Simulation summary

According to HSE06 on r2SCAN+rVV10 geometries, a free-standing (001) film of 7 cation layers cut from tetragonal (P42/nmc) HfO2 (indexed on a 3.6 × 3.6 × 5.2 Å cell, bare) (remark: not checked against measurements; the k-mesh can miss a band edge) has an ionisation energy (mean of both faces) of 8.41 eV, an electron affinity (mean of both faces) of 3.05 eV and a calculated band gap (counting any surface states) of 5.36 eV.

According to one-shot HSE06 on r2SCAN+rVV10 orbitals and geometries, an unsupported (001) nanosheet comprising 6 cationic layers of orthorhombic Pca21-Hf$_{0.5}$Zr$_{0.5}$O$_2$ (polar axis c, Hf and Zr in alternate planes, with 4 H2O taken up on each face per 26 Å² cell, faces named by its polarization as cut) (remark: not checked against measurements; the film left that phase as it relaxed, and what it became depends on the search; some molecules are loosely bound and turn easily; sensitive to the arrangement of H; the k-mesh can miss a band edge) has an ionisation energy (polarization's positive face) of 5.98 eV, an ionisation energy (polarization's negative face) of 5.97 eV, an electron affinity (polarization's positive face) of 1.00 eV, an electron affinity (polarization's negative face) of 0.99 eV and a calculated band gap (counting any surface states) of 4.98 eV.

At the r2SCAN+rVV10 level, an unsupported (001) nanosheet comprising 6 cationic layers of orthorhombic Pca21-ZrO$_2$ (polar axis c, with 2 × (OH⁻ added on the positive face and H⁺ added on the negative face) per 27 Å² cell, faces named by its polarization as cut) (remark: not checked against measurements; the film left that phase as it relaxed, and what it became depends on the search; sensitive to the arrangement of H; the k-mesh can miss a band edge) shows an ionisation energy (polarization's positive face) of 7.16 eV, an ionisation energy (polarization's negative face) of 7.16 eV, an electron affinity (polarization's positive face) of 2.90 eV, an electron affinity (polarization's negative face) of 2.90 eV and a calculated band gap (counting any surface states) of 4.26 eV.